First-principles data

formula	system	functional	remark	ΔE_mix vs. isostructural 2D PtSe2 and 2D ZrSe2 [meV/atom]
Pt3ZrSe8	2D sheet	GGA-PBE	doubtful: it includes the strain energy of another functional's geometry	64.42